First-principles data

## Al1 Co1 Lu1 (space group Amm2)
r2SCAN results
shear modulus: 55 GPa
Young's modulus: 138 GPa

## Al8 Ge1 (space group I4/mmm), S interstitial defect (S_i)
r2SCAN results
remark: sensitive to the k-mesh
binding energy of one added S atom: -1.03 eV

## La4 Mg1 Mo2 O12 (space group C2/m)
r2SCAN+U results
calculated least direct gap: 2.25 eV
calculated band gap with spin-orbit coupling: 2.19 eV

## Nb1 O4 Ta1 (space group P21/c)
HSE06 results
calculated band gap: 0.8 eV

## Al5 Mn1 (space group P-62m), (11-20) face, slab: large
r2SCAN results
adsorption energy of F by r2SCAN: -1.748 eV

## Ge1 Mg2 N4 Sn1 (space group Pc)
r2SCAN results
density: 4.80 g/cm³
energy above competing phases: 6 meV/atom
cohesive energy: 4.31 eV/atom

## NiAuSn2 (space group P-3m1), (11-20) surface, no spin
r2SCAN results
work function: 4.6 eV

## Mg1 Mn1 Ni1 O12 Ti4 Zn1 (space group P1), neutral Ti vacancy (VTi), Ti-rich
r2SCAN+U results
defect formation energy: 9.6 eV

## BaZnO2 (space group P3121), neutral O vacancy
r2SCAN results
energy of a vacancy of the most electronegative element: 4.67 eV
change of the net moment by a vacancy: 0.00 μB

## ZrNiSi2 (space group Cmcm)
r2SCAN results
net moment: 0.0 μB per atom

## Pt1 Y1 Zn1 (space group Pnma), (210) face
r2SCAN results
adsorption energy of whole CH4 in r2SCAN: -0.25 eV

## La2Hf3O9 (space group C2/m), (010) surface
r2SCAN+rVV10 results
remark: a learned potential puts a cut that couldn't be used 0.31 J/m² lower; the crystal distorts in a learned potential
semilocal electron affinity: 1.90 eV
semilocal ionisation energy: 6.03 eV